Simulation summary

PBEsol ΔSCF on r2SCAN+rVV10 geometries predicts that a surface Mo atom (bonded to 10 Mo, and to Sn of the adsorbate; level with the adsorbate-free surface's top heavy atom) beside reacted SnCl4 (split into Sn (on Mo) and 4 × Cl (on Mo)) on bare Mo(110) (coverage 0.89 per nm²) (remark: its lab check passed, but had no case like this; other products may be lower) has a core-level Mo 3d5/2 binding energy (from the Fermi level, calibrated to one measured line) of 227.62 eV and a core-level Mo 3d5/2 binding-energy shift (relative to the substrate's own line) of -0.27 eV.
LAK ΔSCF on r2SCAN geometries gives an added Mo atom (bonded to 4 O at 2.03 to 2.17 Å and 2 Mo at 2.52 to 2.97 Å; 1.9 Å into the amorphous Al2O3 from the electrode's outer plane) at Mo on Al's site (1.9 Å into the amorphous Al2O3 from the electrode's outer plane) in a stack of amorphous Al₂O₃ film with Mo(110) top and bottom electrodes and 6.2 × 10¹⁴ cm⁻² of extra oxygen (remark: atoms' shifts narrowly missed their lab check; one small model of the interface; the stack has a lower, rebuilt form; includes a wider rearrangement of the stack; a final state screened by an electron from the metal, up to 1 eV under the poorly screened one) a core-level Mo 3d5/2 binding energy (from the Fermi level, calibrated to one measured line) of 228.38 eV and a core-level Mo 3d binding-energy shift (relative to the mean line inside the electrode without the defect) of 0.27 eV.
r2SCAN ΔSCF on r2SCAN+rVV10 geometries predicts that a Mo atom (in Cl3MoO; bonded to O and 3 Cl, and to 2 Ru of the surface) of the adsorbed product of the step MoOCl4 → MoOCl3* + Cl* on adsorbate-free Ru(0001) (surface coverage 0.99 nm⁻²) (remark: its lab check passed, but had no case like this; its calibration, in a metal, may not carry over; the product may have lower forms; less sure for a transition metal in a compound) has a core-level Mo 3d5/2 binding energy (from the Fermi level, calibrated to one measured line) of 228.79 eV.
PBEsol ΔSCF on r2SCAN+rVV10 geometries predicts that a Mo atom (in Cl3MoO; bonded to O and 3 Cl, and to 2 Cu of the surface) of the adsorbed product of the step MoOCl4 → MoOCl3* + Cl* on adsorbate-free Cu(111) (surface coverage 1.14 nm⁻²) (remark: its lab check passed, but had no case like this; may be in another magnetic state; its calibration, in a metal, may not carry over; the product may have lower forms; less sure for a transition metal in a compound) has a core-level Mo 3d5/2 binding energy (from the Fermi level, calibrated to one measured line) of 228.71 eV.
r2SCAN ΔSCF on r2SCAN+rVV10 geometries predicts that a Mo atom (in ClMoO2; bonded to 2 O and Cl, and to Ge of the surface) of the adsorbed product of the step Ge-H* + MoO2Cl2 → Ge-MoO2Cl* + HCl on Ge(100)-(2×1), with one H on each dimer atom (coverage 0.78 per nm²) (remark: its lab check passed, but had no case like this; its calibration, in a metal, may not carry over; the product may have lower forms; less sure, as electrons probably drifted into a level that the hole pulls down; less sure for a transition metal in a compound) has a core-level Mo 3d5/2 binding energy (from the vacuum level of the adsorbate-free surface, calibrated to one measured line) of 235.17 eV.
r2SCAN ΔSCF on r2SCAN+rVV10 geometries gives a Mo atom (in Cl2HMoO2; bonded to 2 O, H and 2 Cl, and to Si of the surface) of reacted MoO2Cl2 (split into Cl2MoO (on H and Si) and O (on Si)) on hydrogen-passivated Si(111) surface with one H per outermost Si atom (surface coverage 0.87 nm⁻²) (remark: its lab check passed, but had no case like this; its calibration, in a metal, may not carry over; other products may be lower; less sure, as electrons probably drifted into a level that the hole pulls down; less sure for a transition metal in a compound) a core-level Mo 3d5/2 binding energy (from the vacuum level of the adsorbate-free surface, calibrated to one measured line) of 234.75 eV.
PBEsol ΔSCF on r2SCAN+rVV10 geometries gives a Mo atom (bonded to 2 O and 2 Cl, and to O of the surface) of intact adsorbed MoO2Cl2 on monoclinic HfO₂(001) after fluorination, with 7.6 F atoms/nm² in bridge sites (surface coverage 0.95 nm⁻²) (remark: its lab check passed, but had no case like this; one of several forms of this termination; the surface is metastable, as it has a lower form; partly dissociated, with a bond stretched by over 18%; its calibration, in a metal, may not carry over; less sure, as electrons probably drifted into a level that the hole pulls down; functionals disagree widely; less sure for a transition metal in a compound) a core-level Mo 3d5/2 binding energy (from the vacuum level of the adsorbate-free surface, calibrated to one measured line) of 238.12 eV.
PBEsol ΔSCF on r2SCAN+rVV10 geometries gives a Mo atom (in Cl3H3MoN2; bonded to N and 3 Cl, and to N of the surface) of the adsorbed product of the step N-MoCl4* + N2H4 → N-MoCl3(NHNH2)* + HCl (earlier: MoCl5 binds at N-H and loses Cl as HCl) on β-Si3N4(0001) with 6.0 NH2 and 6.0 NH per nm² (coverage 0.67 per nm²) (remark: its lab check passed, but had no case like this; its calibration, in a metal, may not carry over; the product may have lower forms; about the mean of a spin-split line; functionals disagree widely; less sure for a transition metal in a compound) a core-level Mo 3d5/2 binding energy (from the vacuum level of the adsorbate-free surface, calibrated to one measured line) of 233.59 eV.